Computed values

r2SCAN predicts that SrNb2O4 [Pbcm] (at 600 K) has a median heat-carrier MFP of 14 nm, a median phonon group velocity (heat-carrying modes) of 3.5 km/s and a τ_median of heat-conducting phonons of 4.4 ps. r2SCAN+U gives BiCo2BP2O10 [P2_1/m] (at 600 K) a median heat-carrier MFP of 18 nm, a median phonon group velocity (heat-carrying modes) of 2.9 km/s and a τ_median of heat-conducting phonons of 5.5 ps. r2SCAN predicts that CaMg2TeO6 [R3] (at 600 K) has a median heat-carrier MFP of 16 nm, a median phonon group velocity (heat-carrying modes) of 3.8 km/s and a τ_median of heat-conducting phonons of 3.5 ps. r2SCAN gives zinc-blende BP [F-43m] (at 600 K) a median heat-carrier MFP of 220 nm, a median phonon group velocity (heat-carrying modes) of 6.5 km/s and a τ_median of heat-conducting phonons of 33 ps. r2SCAN gives AlTaO4 [Pnc2] (at 600 K) a median heat-carrier MFP of 15 nm, a median phonon group velocity (heat-carrying modes) of 3.2 km/s and a τ_median of heat-conducting phonons of 3.9 ps. r2SCAN gives CaNb4O11 [P6322] (at 300 K) a median heat-carrier MFP of 4.6 nm, a median phonon group velocity (heat-carrying modes) of 3.3 km/s and a τ_median of heat-conducting phonons of 1.6 ps. r2SCAN predicts that Pd2In3 [P-3m1] (at 300 K) has a median heat-carrier MFP of 21 nm, a median phonon group velocity (heat-carrying modes) of 1.9 km/s and a τ_median of heat-conducting phonons of 8.8 ps. r2SCAN gives CaSnRuO6 [P-31c] (at 600 K) a median heat-carrier MFP of 14 nm, a median phonon group velocity (heat-carrying modes) of 2.7 km/s and a τ_median of heat-conducting phonons of 4.8 ps. r2SCAN+rVV10 gives BiZnO2F [P4mm] (at 300 K) a median heat-carrier MFP of 18 nm, a median phonon group velocity (heat-carrying modes) of 2.1 km/s and a τ_median of heat-conducting phonons of 8.1 ps. r2SCAN predicts that Nd2O2(O2) [C2/m] (at 300 K) has a median heat-carrier MFP of 40 nm, a median phonon group velocity (heat-carrying modes) of 2.9 km/s and a τ_median of heat-conducting phonons of 13 ps. r2SCAN gives La6FeGe2S14 [P3] (at 300 K) a median heat-carrier MFP of 12 nm, a median phonon group velocity (heat-carrying modes) of 2.3 km/s and a τ_median of heat-conducting phonons of 4.0 ps. r2SCAN+rVV10 predicts that Y2SiCl2 [P-3m1] (at 300 K) has a median heat-carrier MFP of 34 nm, a median phonon group velocity (heat-carrying modes) of 2.5 km/s and a τ_median of heat-conducting phonons of 14 ps. r2SCAN gives SrGd2O4 [Fd-3m] (at 300 K) a median heat-carrier MFP of 140 nm, a median phonon group velocity (heat-carrying modes) of 2.6 km/s and a τ_median of heat-conducting phonons of 46 ps. r2SCAN predicts that NaBa3TaO6 [R-3c] (at 300 K) has a median heat-carrier MFP of 36 nm, a median phonon group velocity (heat-carrying modes) of 2.4 km/s and a τ_median of heat-conducting phonons of 13 ps. r2SCAN gives GaSnAsO6 [P-31c] (at 300 K) a median heat-carrier MFP of 96 nm, a median phonon group velocity (heat-carrying modes) of 4.0 km/s and a τ_median of heat-conducting phonons of 23 ps. r2SCAN+U predicts that CuNiAuO4 [Imma] (at 300 K) has a median heat-carrier MFP of 58 nm, a median phonon group velocity (heat-carrying modes) of 2.5 km/s and a τ_median of heat-conducting phonons of 19 ps.